Crystal, Symmetry, Case, Theory, Remark, Result
bismuth cobalt oxide Bi₂CoO₅, P1, non-spin-polarized, r2SCAN+U+rVV10, -, crystal density 8.98 g/cm^3
GdB₂C, Pbam, temperature: 300, "Boltzmann equation in PET-OMat, on a structure that the potential relaxed and DFT didn't", "without scattering by electrons or spins; metallic, and in good metals electrons carry most of the heat; the lattice part leaves out scattering by electrons, so may be too high", "average κ_L at 300 K (MLIP, BTE) 43.01 W/m-K; MLIP-BTE lattice thermal conductivity κ_L in the best-conducting direction at 300 K 47.03 W/m-K; lowest directional lattice thermal conductivity at 300 K from the Boltzmann transport equation with a machine-learning interatomic potential 40.52 W/m-K; highest-to-lowest directional ratio of lattice thermal conductivity κ_l at 300 K obtained by solving the BTE with a machine learning potential (MLP) 1.16; average lattice thermal conductivity without isotope scattering at 300 K from the Boltzmann transport equation with a machine-learned interatomic potential 48.25 W/m-K; 300 K lattice thermal conductivity (LTC) along a from the Peierls–Boltzmann equation using a machine-learned potential 47.03 W/m-K"